Relaxed structures from a DFT study of one He atom in amorphous CaMgSi2O6

They can include metastable forms, forms that only their symmetry keeps from distorting, and reference structures, such as a clean host or a free molecule. Many lattices were held, and may come from another functional. Learned potentials proposed many of the starting structures, and made any amorphous part.

A cell of the film with one added He (11 Ca, 1 He, 11 Mg, 66 O and 22 Si atoms), relaxed in r2SCAN+rVV10:
111
Lattice="11.9665 0.1064 -0.1152 0.1009 10.9132 -0.0262 -0.1137 -0.0254 11.558" pbc="T T T"
Ca 7.077 3.702 0.142
O 10.812 7.524 0.109
Ca 3.45 1.02 0.165
O 8.938 1.507 0.366
Si 10.33 8.933 0.728
O 2.113 6.454 0.781
O 5.452 2.092 1.128
O 8.796 5.065 1.136
Si 5.111 8.858 1.209
Si 1.138 9.756 1.221
O 3.141 3.251 1.29
O 11.537 9.661 1.535
O 4.412 10.291 1.494
O 1.603 0.306 1.613
O 5.581 4.67 1.712
O 4.291 7.593 1.737
Si 4.68 3.348 1.839
O 9.145 8.696 1.817
Mg 5.969 0.449 1.947
Si 9.047 1.462 2.02
O 6.546 9.123 1.964
Si 2.718 7.201 2.073
O 1.981 8.705 2.186
O 7.954 0.218 2.379
O 8.306 2.873 2.431
Ca 1.29 2.311 2.553
Si 8.979 4.415 2.585
Si 7.993 9.466 2.615
O 10.433 1.231 2.714
O 10.563 4.255 2.987
O 2.534 6.455 3.446
O 4.763 3.21 3.508
He 11.201 7.487 3.577
Mg 6.116 4.903 3.682
Ca 3.09 10.173 3.672
O 5.402 0.649 3.838
O 8.207 5.086 3.848
O 2.908 1.55 4.229
O 7.881 9.211 4.173
Si 4.482 1.86 4.387
O 5.894 6.641 4.406
O 0.374 2.764 4.485
Si 11.052 3.81 4.49
O 4.692 8.965 4.665
Mg 6.272 10.112 4.892
Ca 10.7 0.849 4.957
Mg 2.051 7.205 5.1
Ca 7.996 7.099 5.182
O 9.904 3.031 5.326
O 11.468 5.184 5.284
O 1.994 9.084 5.343
Si 5.014 7.548 5.368
O 6.383 4.156 5.521
O 0.847 0.536 5.812
Mg 8.311 3.969 5.846
Mg 1.795 2.196 5.879
O 11.463 9.539 5.885
O 4.797 2.127 5.955
O 3.76 6.779 6.086
O 1.911 4.196 6.332
Si 1.039 9.941 6.312
O 9.368 8.092 6.482
Si 5.941 3.086 6.628
Si 0.619 5.133 6.579
O 6.107 7.981 6.595
O 9.388 10.869 6.58
O 1.068 6.663 6.744
O 6.346 10.574 6.757
Mg 3.55 5.015 6.921
Si 10.132 9.456 6.868
O 7.323 2.429 7.134
O 8.689 5.157 7.396
Mg 7.769 0.571 7.617
Si 5.76 9.287 7.552
O 5.019 3.871 7.75
O 2.371 1.843 7.786
O 11.755 4.79 7.829
O 4.189 9.327 7.876
O 1.5 9.818 7.889
Ca 10.404 6.948 8.066
Ca 2.606 7.717 8.138
O 10.672 9.191 8.372
Mg 3.104 0.042 8.568
O 11.74 1.899 8.684
O 6.424 5.858 8.739
Ca 9.743 2.939 8.798
O 3.736 5.75 8.808
Si 8 5.434 8.871
Si 1.351 2.058 9.026
Si 5.136 4.939 9.046
O 6.604 9.336 8.965
O 8.67 0.873 9.375
Si 0.306 4.756 9.522
Ca 11.949 10.579 9.469
O 8.854 6.588 9.607
O 1.496 3.613 9.71
O 0.952 6.226 9.72
O 8.105 4.105 9.805
O 4.596 0.097 10.014
O 1.867 0.924 10.074
O 10.977 4.594 10.296
Si 5.868 9.955 10.282
O 5.087 4.196 10.45
Si 8.513 0.271 10.841
Ca 3.021 4.893 11.077
O 9.695 9.988 11.149
Mg 9.665 5.805 11.205
O 5.33 8.692 11.181
O 1.099 9.211 11.239
O 7.078 10.688 11.162
Mg 0.63 7.291 11.292
